Calculated properties

[PBEsol] RbLuO2 in P63/mmc, #194 (remark: without LO-TO splitting): highest zone-center phonon frequency = 489 cm⁻¹
[PBEsol] AgInSTe in I212121, #24 (remark: without LO-TO splitting): highest zone-center phonon frequency = 282 cm⁻¹
[PBEsol] A15 V3Au, +1.2% biaxial strain in the (001) plane (remark: without LO-TO splitting): highest zone-center phonon frequency = 242 cm⁻¹
[PET-MAD-S 1.6 (machine-learned potential)] Zr2Mo3Ir in R-3m, #166, +4.5% shear strain between [11-20] and [1-100] (remark: without LO-TO splitting): highest zone-center phonon frequency = 296 cm⁻¹
[HSE06] LaIrIn3 in I4mm, #107 (remark: without LO-TO splitting): highest zone-center phonon frequency = 190 cm⁻¹
[SevenNet-0 (machine-learned potential)] CuAl3As2Se2 in P-4m2, #115 (remark: without LO-TO splitting): highest zone-center phonon frequency = 359 cm⁻¹
[r²SCAN] In5P4Sb in I-4, #82 (remark: without LO-TO splitting): highest zone-center phonon frequency = 332 cm⁻¹
[r²SCAN] NaLa2InTe4 in P2/m, #10 (remark: without LO-TO splitting): highest zone-center phonon frequency = 146 cm⁻¹
[LDA] 1T-TiS2 in P-3m1, +1% uniaxial strain along [11-20] (remark: without LO-TO splitting): highest zone-center phonon frequency = 388 cm⁻¹
[PBEsol] Cu2ZnTiS2Se2 in Fmm2, #42 (remark: without LO-TO splitting): highest zone-center phonon frequency = 401 cm⁻¹
[r²SCAN] Ce2N2Se in P-3m1, #164, -1% biaxial strain in the (0001) plane (remark: without LO-TO splitting): highest zone-center phonon frequency = 459 cm⁻¹
[PET-OMat-S (machine-learned potential)] Al6PAs4Sb in P3m1, #156 (remark: without LO-TO splitting): highest zone-center phonon frequency = 417 cm⁻¹
[r²SCAN] titanite-type CaGe2O5 in C2/c, #15, -2% biaxial strain in the (001) plane (remark: without LO-TO splitting): highest zone-center phonon frequency = 894 cm⁻¹
[r²SCAN] In4Al2As3Sb3 in P3m1, #156, on the lattice of In4Al2P3Sb3 (remark: without LO-TO splitting): highest zone-center phonon frequency = 375 cm⁻¹
[PBEsol] TiAgZnGa in Pmmm, #47 (remark: without LO-TO splitting): highest zone-center phonon frequency = 264 cm⁻¹
[PBEsol] In2Al2N3As in Pm, -2% biaxial strain in the (001) plane (remark: without LO-TO splitting): highest zone-center phonon frequency = 659 cm⁻¹